Simulation summary

Compound  System  Functional  d(Mo–O, ligand carbonyl) [Å]  Shortest bond distance between molybdenum and an aqua ligand [Å]  d_max(Mo–OH2) [Å]
[Mo(C5H7O2)(H2O)4]²⁺ dissolved in water  octahedral, quartet, ligand bound by 2 carbonyl O; ligand, in any protonation state: acetylacetonate  B3LYP-D4/C-PCM with no outer waters  2.036  2.153  2.187